First-principles data

Within HSE06, a neutral He interstitial in MoSe2Te6W3 (P3m1) (calculated in a cell of 36 atoms) is found to have a calculated largest eigenvalue gap in the neighborhood of the Fermi level of 0.716 eV and a calculated energy gap between occupied and unoccupied states of 0.716 eV.

A 2D slab of Si2Te was studied in HISS, where its calculated largest eigenvalue gap in the neighborhood of the Fermi level equals 0.534 eV and its calculated energy gap between occupied and unoccupied states equals 0.534 eV.

Within HSEsol, K2NaInAs2 (C2/c) is found to have a calculated largest eigenvalue gap in the neighborhood of the Fermi level of 1.277 eV and a calculated energy gap between occupied and unoccupied states of 1.277 eV.

A neutral Se vacancy defect (site 2 of 3) in Pb4S3Se3Sn2 (Pmm2) (calculated in a cell of 24 atoms) was studied in PBE0 (remark: doubtful: the k-mesh, or the interpolation on it, may be too coarse), where its calculated largest eigenvalue gap in the neighborhood of the Fermi level equals 0.765 eV and its calculated energy gap between occupied and unoccupied states equals 0.765 eV.

Within optB88-vdW, LiNbO3-type MgTiO3 (R3c) is found to have a calculated largest eigenvalue gap in the neighborhood of the Fermi level of 3.465 eV and a calculated energy gap between occupied and unoccupied states of 3.465 eV. Experimentally, MgTiO3 (R-3) has a band gap of 3.7 eV (298 K).

Within HSE06+D3(BJ), Bi2Sb2Se3Te3 (C2/m) is found to have a calculated largest eigenvalue gap in the neighborhood of the Fermi level of 0.544 eV and a calculated energy gap between occupied and unoccupied states of 0.544 eV.

A neutral Zn vacancy defect in HgSe2Zn (Pmn2_1) (calculated in a cell of 32 atoms) was studied in r2SCAN, where its calculated largest eigenvalue gap in the neighborhood of the Fermi level equals 0.593 eV and its calculated energy gap between occupied and unoccupied states equals 0.000 eV.

Within AK13, Zr at the Ta position in trirutile O6Ta2Zn (on 1 of 8 sublattice sites) is found to have a calculated largest eigenvalue gap in the neighborhood of the Fermi level of 3.679 eV and a calculated energy gap between occupied and unoccupied states of 0.000 eV. Measurements on undoped O6Ta2Zn (Pbcn) find a band gap of 4.36 eV.